First-principles data

Calculations on Cs2Ag2I3Cl3 [Fmm2, no. 42] with PBE yield a formation energy of -0.98 eV per atom.
With PBEsol, we obtain for Co2NiSi6 [P-3m1, no. 164] (remark: doubtful: it includes the strain energy of another functional's geometry) a formation energy of -0.54 eV per atom.
With PET-OMAD-S+D3(BJ) (machine-learned potential), we obtain for a 2D sheet of ScBiSb2Te6 [Cm, no. 8] (1L) a formation energy of -0.26 eV per atom.
Calculations on W6Re [C2/m, no. 12] with PBEsol yield a formation energy of 0.04 eV per atom.